First-principles data

formula, space group, theory, remark, energy relative to the composition-weighted average of ZrC and NbC in their Fm-3m forms [meV per atom]
tetragonal ZrNbC2, P4/mmm, DFT-r2SCAN, doubtful: it includes the strain energy of another functional's geometry, -3.761